crystal; space group; functional; result
MgCdCu3Al; P63mc; PET-OMAD-S (machine-learned potential); E_form -0.19 eV/atom
MgAg5; P-62m; SCAN; average DOS within approximately ±0.2 eV of the Fermi level 0.272 states/eV per atom